DFT results

According to PBE, Zn2Co9Ca (space group R-3m, #166) has a maximum atom-resolved spin moment of 1.680 μ_B. According to PBEsol, CuFeLa4O8 (space group Cmmm, #65) (+1.6% biaxial strain in the (010) plane) has a maximum atom-resolved spin moment of 2.682 μ_B, an E(ε) − E(0) of 6.608 meV/atom and a mean in-plane stress σ_∥ (positive = tensile) of 4.778 GPa.